Simulation summary

A tungsten atom occupying a mercury lattice site (WHg) in Cu2HgSiSe4 in Pmn21 (substituted fraction x = 1/4) was studied in optB86b-vdW (remark: doubtful: the moment doesn't fit the electron count, so bands are partly filled on this k-mesh), where its net spin moment of the cell equals 1.885 μB and its largest spin moment on one atom equals 1.142 μB. Within HSEsol, NaCaCoH6(110) in F-43m (9.8 Å thick film) is found to have a theoretical smallest direct gap of 4.157 eV. An atomically thin sheet of NbTe2 (niobium ditelluride) was studied in r2SCAN meta-GGA, where its work function equals 5.15 eV. YPt5Al2(100) in I4/mmm (4.1 Å thick film) was studied in MACE-MPA-0 (machine-learned potential), where its surface energy equals 1.44 J/m². Ag2Al in P21/m was studied in r²SCAN+SOC (remark: doubtful: it includes the strain energy of another functional's geometry), where its energy of formation equals -0.05 eV per atom. A sulfur atom occupying an arsenic lattice site (SAs) (site 5 of 6) in In7As6Sb in P1 (substituted fraction x = 1/12) was studied in HSE06 hybrid DFT, where its theoretical gap between filled and empty levels equals 0.000 eV. Zn3SSe2 in Cc was studied in HSE06 hybrid DFT, where its theoretical band gap equals 2.59 eV. A fluorine atom occupying an oxygen lattice site (FO) in KPtO6I in P312 (substituted fraction x = 1/18) was studied in r2SCAN meta-GGA, where its net spin moment of the cell equals 1 μB and its largest spin moment on one atom equals 0.217 μB. An arsenic atom occupying an oxygen lattice site (AsO) (2-fold site) in Ba5Cr5O14 in P-3m1 (substituted fraction x = 1/14) was studied in r2SCAN meta-GGA (remark: not the ground state), where its theoretical gap between filled and empty levels equals 0.062 eV. Within rMS-RPBEl, chalcopyrite zinc germanium phosphide in I-42d is found to have a theoretical widest gap near the Fermi level of 1.442 eV and a theoretical gap between filled and empty levels of 1.442 eV. In experiments on it, the band gap is 2.2 eV (chalcopyrite, 298 K). Within GGA-PBEsol, rock-salt indium monoselenide(001) in Fm-3m (8.7 Å thick film) is found to have a density of states within about 0.2 eV of the Fermi level of 0.391 states/eV per atom. Within DFT-LDA, a zirconium atom occupying a vanadium lattice site (Zr_V) in V4Cr3Ir in P4/mmm (substituted fraction x = 1/16) (remark: doubtful: it includes the strain energy of another functional's geometry) is found to have a substitution energy of 1.17 eV.